According to r2SCAN+SOC, ZrIrPb (space group No. 189) has a density of states within about 0.2 eV of the Fermi energy of 0.205 states/eV per atom.
According to r2SCAN+D3(BJ), NbSn2Se2S4 (space group No. 12) (+0.75% biaxial strain in the (001) plane) has a density of states within about 0.2 eV of the Fermi energy of 0.238 states/eV per atom, an energy relative to the unstrained structure of 0.756 meV per atom and a direction-averaged in-plane stress σip (positive for tension) of 0.641 GPa.
According to WC, DyCuPb (space group No. 186) (remark: doubtful: the run may have ended in a false, metastable or unconverged electronic or spin state) has a density of states within about 0.2 eV of the Fermi energy of 0.190 states/eV per atom, a spin polarisation of the electronic states near the Fermi level of 26.97 % and a highest spin moment of any atom of 5.085 μ_B.
According to GGA-PBEsol, NiAs-type niobium monosulfide has a density of states within about 0.2 eV of the Fermi energy of 0.663 states/eV per atom, a mean Fermi speed of 5.411 10⁵ m/s, an isotropic shear modulus μ (Hill approximation) of 110.5 GPa, an E_Hill of 279.9 GPa, a stiffness matrix element C11 of 278.0 GPa and a stiffness matrix element C12 of 144.5 GPa.
According to LDA, Zr2ZnAl (space group No. 123) has a density of states within about 0.2 eV of the Fermi energy of 0.797 states/eV per atom, a mean Fermi speed of 3.446 10⁵ m/s, an isotropic shear modulus μ (Hill approximation) of 49.78 GPa, an E_Hill of 131.3 GPa, a stiffness matrix element C11 of 149.0 GPa and a stiffness matrix element C12 of 111.7 GPa.
According to r²SCAN, TiTaGe (space group No. 139) has a density of states within about 0.2 eV of the Fermi energy of 0.516 states/eV per atom.
According to LDA, Sn4B2TeSe (space group No. 187) (on the lattice of Sn4C2TeSe) has a density of states within about 0.2 eV of the Fermi energy of 0.309 states/eV per atom.
According to GGA-PBEsol, SnSi8C (space group No. 160) (at 9 GPa) has a density of states within about 0.2 eV of the Fermi energy of 0.187 states/eV per atom.
At the r2SCAN-L level, Sc3CP (space group Cmcm) shows a density of states within about 0.2 eV of the Fermi energy of 0.805 states/eV per atom.
According to LDA, MgPd5Al4 (space group No. 123) (-3% biaxial strain in the (100) plane) has a density of states within about 0.2 eV of the Fermi energy of 0.340 states/eV per atom.
According to GGA-PBEsol, SrAuAs (space group P-6m2) (+1.6% biaxial strain in the (0001) plane) has a density of states within about 0.2 eV of the Fermi energy of 0.071 states/eV per atom, an energy relative to the unstrained structure of 7.048 meV per atom and a direction-averaged in-plane stress σip (positive for tension) of 2.933 GPa.
According to rMS-RPBEl, TiTa2Ge2 (space group P4/mbm) (+6.75% shear strain between [001] and [100]) has a density of states within about 0.2 eV of the Fermi energy of 0.332 states/eV per atom.